Simulation summary

PBE run on Li3SbTe3S in R3m finished: bulk modulus = 6 GPa